DFT results

HfZr4C5 (I4/mmm), (110) surface, 7.0 Å film
functional: GGA-PBEsol
work function: 3.9 eV

Mg3Ga (Pm-3m), (111) surface, 12.5 Å film
functional: PBEsol+D3(BJ)
work function: 3.8 eV

Sr<sub>2</sub>Ca<sub>2</sub>Bi<sub>2</sub>S (100) (I4/mmm), slab thickness = 7.8 Å
functional: r²SCAN
work function: 3.2 eV

HfTiMoNi (110) (F-43m), slab thickness = 4.4 Å
functional: r²SCAN
work function: 4.0 eV

B1 plutonium monoantimonide (001), slab thickness = 12.3 Å
functional: GGA-PBEsol
work function: 4.2 eV

Ca<sub>2</sub>AlSi (010) (Amm2), slab thickness = 11.1 Å
functional: r2SCAN+D3(BJ)-ATM
remark: doubtful: the smearing may have much effect on the result
work function: 3.4 eV

AuAsTe (100) (C2/m), slab thickness = 22.9 Å
functional: GGA-PBEsol
work function: 4.5 eV

WSTe (001) (F-43m), slab thickness = 10.2 Å
functional: r2SCAN+SOC
work function: 4.7 eV